Simulation summary

compound  space group  theory  net moment [μB/atom]
Hf2PbB3  P-3m1  DFT (r2SCAN)  0.00
Sc27GeN24  P4/mmm  DFT (r2SCAN)  0.01